At the r²SCAN level, an O atom (neighbours Zn at 1.94 Å (which has 5 O), Zn at 1.99 Å (4 O), Ga at 2.11 Å (6 O), In at 2.15 Å (5 O); 2.35 Å from the defect) with the most spin in its sphere at interstitial H (charge 0; as H on metal; nearest metals Zn at 1.7 Å, Zn at 1.7 Å, Ga at 2.7 Å, Zn at 3.1 Å and In at 3.2 Å) in a-InGaZnO (In:Ga:Zn = 1:1:2) (remark: a learned potential made the glass; the structure isn't a minimum in HSE06; this form is never the stable one in HSE06) shows a contact hyperfine parameter for O-17 of -44.0 MHz, a principal ¹⁷O hyperfine coupling constant of smallest magnitude of -11.0 MHz, a principal ¹⁷O hyperfine coupling constant of intermediate magnitude of -12.0 MHz and a principal ¹⁷O HFCC (largest in magnitude) of -107 MHz.
According to LAK on r²SCAN geometries, an In atom (bonded to 5 O; 3.08 Å from the defect) at an O vacancy (charge +2; the missing O was bonded to 3 In; nearest metals In at 1.7 Å, In at 2.3 Å, In at 2.4 Å, In at 3.1 Å and In at 3.3 Å) in a-InGaZnO (In:Ga:Zn = 10:1:1) (remark: such values missed their lab check, which had only other elements; a learned potential made the glass; includes a lasting rearrangement of the glass) has an indium-115 quadrupolar coupling C_Q of 275 MHz.
According to CCSD(T)//ωB97X-D3(BJ), dissociative electron ionisation of isolated SnCl(OH)3 (products: SnCl(OH)2, OH⁺, 2 e⁻) (remark: not checked against measurements) has a thermochemical reaction threshold ΔE(0 K) of 16.75 eV.
According to r²SCAN with HSE06 band edges, substitutional Bi on the Zn site in wurtzite ZnO (best-case growth conditions for incorporation, μ_Bi = 0 eV and μ_Zn = -1.15 eV with the elemental standard states as zero) (remark: not checked against measurements) has a defect formation energy at the valence band maximum (q = +1) of -0.97 eV and a formation energy with the Fermi level at midgap of 0.31 eV.
According to transition-state theory on optB88-vdW//r²SCAN+rVV10, the reaction O-H* + Hf(NMe2)4 → O-Hf(NMe2)3* + HNMe2 (Hf(NMe2)4 = tetrakis(dimethylamido)hafnium) at a full inhibitor layer of trimethoxy(phenyl)silane (bound by SiPh(OMe)3 + H* → SiC8H11O2* + CH4O; 2.1 per nm²), less one molecule per cell, on amorphous SiO2 with 4.1 OH/nm² (A = 1.45 nm², P = 10 Pa) (remark: not checked against measurements; a higher saddle may lie on the way; an unconfirmed saddle; one patch of a glass that a learned potential made; the reference layer relaxed to a lower form; the slab has a lower form; with estimated vibrations) has an Arrhenius activation energy of the reaction from the adsorbed state at 250 °C of 0.18 eV, a log10[k(250 °C)/s⁻¹] for the adsorbed precursor state reacting of 9.1, a log10(k_rev/s⁻¹) at 250 °C of 0.2 and a log10 of the reactive uptake coefficient at 250 °C of 0.0.
According to transition-state theory on PBE0-D3(BJ), the gas-phase reaction MoHF3 → MoF2 + HF (remark: not checked against measurements; the products need a change of spin) has a lg(k∞/s⁻¹) at T = 200 °C of -16.2, a lg(k∞/s⁻¹) at T = 300 °C of -10.9 and a lg(k∞/s⁻¹) at T = 400 °C of -7.2.
According to r²SCAN, an O atom (neighbours Ga at 1.87 Å (which has 5 O), In at 2.08 Å (6 O), In at 2.14 Å (5 O); 2.56 Å from the defect) at an O vacancy (charge 0; the missing O was bonded to 3 In and 1 Zn; nearest metals In at 1.7 Å, In at 2.1 Å, Zn at 2.3 Å, In at 2.4 Å and Zn at 3.3 Å) in a-InGaZnO (In:Ga:Zn = 4:1:1) (remark: not checked against measurements; a learned potential made the glass; it may ionize in a larger cell; with the core hole its sign may differ) has an initial-state chemical shift of the O 1s binding energy from its mean in the defect-free film of 0.28 eV and an initial-state O 1s core-level shift (CLS) from the same atom's binding energy in the pristine structure of 0.29 eV.
According to harmonic transition-state theory on rev-vdW-DF2, the reaction Ir(MeCp)(cod)* + O* → Ir(cod)* + cyclo[C(CH3)(O)CHCHCHCH]* on Ir(111) (cod: 1,5-cyclooctadiene) (remark: this method missed its lab check on barriers; the path may rise further; only an estimate, as no saddle converged) has a log10 of the forward rate constant in site⁻¹ s⁻¹ at 200 °C and unit coverages of 6.5, a log10 of the forward rate constant in site⁻¹ s⁻¹ at 300 °C and unit coverages of 7.4, a log10 of the forward rate constant in site⁻¹ s⁻¹ at 400 °C and unit coverages of 8.1 and a log10(k_rev/s⁻¹) at 300 °C, per site at unit coverages of -12.5.
According to RPBE ΔSCF on r²SCAN+rVV10 geometries, an F atom (in F3S; bonded to S; one of 3 alike) of reacted SF6 (split into F3S (on Rh) and 3 × F (on Rh)) on clean Rh(111) (θ = 1.01 nm⁻²) (remark: not checked against measurements; other products may be lower) has a F 1s binding energy shift relative to F bonded to S in gas-phase SF6 (work function of the adsorbate-free surface added) of -3.80 eV.
According to r²SCAN with semicore states, an O atom (bonded to 2 In and 1 Zn at 1.90 to 2.10 Å) in amorphous InGaZnO4 quenched at 270 K/ps (pristine structure from quench run 5) (remark: such values missed their lab check; a learned potential made the glass; the sign means little, as η is near 1) has a NQCC C_Q for ¹⁷O of 5.67 MHz.
According to PBEsol, substitutional Sn on the In site in zinc blende InP in F-43m, no. 216 (charge state +1) has a d_Sn–P (4 nearest P) of 2.54 Å and a Sn–P bond-stretching force constant (4 nearest P neighbours) of 5.8 eV/Å².
At the transition-state theory on rev-vdW-DF2//r²SCAN+rVV10 level, the reaction [C4H10O3P]H* + HfCp(NMe2)3 → [C4H10O3P]Hf(C5H5)(NMe2)2* + HNMe2 (HfCp(NMe2)3 = (cyclopentadienyl)tris(dimethylamido)hafnium) at a full inhibitor layer of butylphosphonic acid (bound by BuPO3H2 → PC4H10O3* + ½ H2; 5.4 per nm²) on clean W(110) (A = 1.48 nm², P = 10 Pa) (remark: not checked against measurements; from a constrained structure, not a true saddle; with estimated vibrations) shows an Arrhenius activation energy of the reaction from the adsorbed state at 250 °C of 6.25 eV, a log10[k(250 °C)/s⁻¹] for the adsorbed precursor state reacting of -52.0 and a log10 of the reactive uptake coefficient at 250 °C of -66.4.